Simulation summary

Ni on the Hg site (Ni_Hg) in stannite Cu2HgSnTe4 (1 in 4) was studied in PBEsol (remark: doubtful), where its substitution energy equals 0.41 eV.

Within DD-r2SCANH, Ba5Bi2O2 (P4/mmm) is found to have a computed widest gap near the Fermi level of 0.980 eV and a computed gap between filled and empty levels of 0.980 eV.

Within r2SCAN+D3(BJ)-ATM, Ca3Mg2Al (Cmmm) is found to have a density of states within about 0.4 eV of the Fermi level of 0.669 states/eV per atom.

A neutral O interstitial in Rb2Ti6O13 (C2/m) (42-atom cell) was studied in HSE06, where its largest shift of a host atom equals 0.693 Å.

In experiments on undoped MoO3 (Pnma), the band gap is 2.9 eV (direct). Within DD-r2SCANH, Ag substituting for Mo in α-MoO3 (Pnma) (25% Ag) is found to have a computed widest gap near the Fermi level of 0.432 eV, a computed gap between filled and empty levels of 0.432 eV, a net spin moment of the cell of 3 μB and a largest spin moment on one atom of 0.938 μB.

Within LDA, NaZn2AlSeS3 (Cm) is found to have a volume of 20.9 Å³ per atom.

An isolated sheet of NbS2F2 (P-1) (2 layers) was studied in HSE06+D3, where its electron affinity equals 3.30 eV.

In substituting for Pd in PdCo3SiGe3 (Cm) (1 in 4) was studied in HSE06, where its substitution energy equals 2.09 eV.

LaPu2B6C3 (R-3m) was studied in LDA (remark: not the ground state; doubtful: it includes the strain energy of another functional's geometry), where its energy of formation equals -0.44 eV per atom.

Neutral He at an interstitial site (He_i) in Sc5Cu2 (C2/c) (28-atom cell, Sc-rich) was studied in r²SCAN, where its defect formation energy equals 1.66 eV.

Within r²SCAN, CsPdCl3 (Ibam) is found to have a volume of 31.8 Å³ per atom.

Ga on the Si site (Ga_Si) (site 4 of 6) in Sn2Ge2Si3 (Cm) (1 in 18) was studied in PBEsol (remark: doubtful: it relaxed to a cell whose proportions differ from the given one's by over 8%), where its substitution energy equals -0.07 eV.

Within r²SCAN, Cl on the Br site (Cl_Br) in K2RuBr6 (Fm-3m) (1 in 24) is found to have a lattice constant a of 10.34 Å, a mean distance from the doped site to its nearest neighbour of 2.333 Å and a change in volume per atom of 0.263 %.

YRuO4 (P21/c) was studied in SevenNet-l3i5 (machine-learned potential), where its lowest optical phonon at the zone centre (negative if imaginary) equals 55.20 cm⁻¹.

Within r²SCAN, a neutral P vacancy (V_P) in LaMnNP (P4/nmm) (32-atom cell, from the pure elements) (remark: doubtful) is found to have a defect formation energy of 4.67 eV.

Within WC, a neutral Li vacancy (V_Li) in KNaLi2S2 (P4mm) (24-atom cell) is found to have a net spin moment of the cell of 0.999 μB and a largest spin moment on one atom of 0.139 μB.

Within HSE06, the (10-10) face of ZrNi3Ge2 (P63/mmc) (6.8 Å film) is found to have a work function of 4.61 eV.

The (10-10) surface of Nb2PtAl3 (P63/mmc) (9.0 Å film) was studied in HSE06, where its computed band gap equals 0.00 eV.

Within PET-MAD-S 1.6 (machine-learned potential), a neutral W vacancy (site 2 of 2) in W3Pt11 (Pm) (28-atom cell, Pt-rich) is found to have a defect formation energy of 1.18 eV.

LaNi8P2 (C2/m) was studied in HSE12s, where its density of states within about 0.4 eV of the Fermi level equals 0.425 states/eV per atom.

Within LDA, neutral antisite Sc on the Al sublattice (Sc_Al) (6-fold site) in Sc3CoAl5 (Amm2) (36-atom cell, from the pure elements) (remark: doubtful: it includes the strain energy of another functional's geometry) is found to have a defect formation energy of 0.68 eV.

An isolated sheet of Zr2Pt3Se10 (C2/m) (1 layer) was studied in rVV10, where its mean electron mass equals 0.39 electron masses.

Within HSE06+D3(BJ), tetradymite-type Sb2SeTe2 (R-3m) is found to have a computed gap between filled and empty levels of 0.086 eV.

Within r²SCAN, a neutral Al vacancy (V_Al) in Ti2AlC (R-3m) (28-atom cell) is found to have a mean outward shift of the defect site's first shell of neighbours of 0.026 Å and a largest shift of a host atom of 0.046 Å.

Within PBEsol, a (001) thin film of BaCaSn (about 10 Å thick, with Pd for the outermost Ba) is found to have a work function of 3.41 eV.

Within MVS, the (11-20) face of Sc2InS (R-3m) (7.1 Å film) is found to have a computed band gap of 0.00 eV.

Mg2C3 (Pnnm) was studied in PBEsol, where its computed smallest direct gap equals 2.599 eV.

Within r2SCAN+rVV10, a neutral As-on-N antisite in CaMn2NAs (Cmcm) (30-atom cell) is found to have a net spin moment of the cell of 0.000 μB and a largest spin moment on one atom of 3.447 μB.

Within r²SCAN, Sn substituting for Al in HfPdAgAl (F-43m) (1 in 8) is found to have a density of states within about 0.4 eV of the Fermi level of 0.343 states/eV per atom.

Sr3Pt (R-3c) was studied in SG4, where its computed band gap equals 0.00 eV.

Neutral antisite Sc on the Y sublattice (Sc_Y) in La3Y2ScTe6 (C2/m) (36-atom cell, from the pure elements) was studied in HSE06 (remark: doubtful: it includes the strain energy of another functional's geometry), where its defect formation energy equals 0.71 eV.

Within r2SCAN+D3(BJ)-ATM, BaSrCdAs2 (Cmc21) is found to have an energy of formation of -1.19 eV per atom.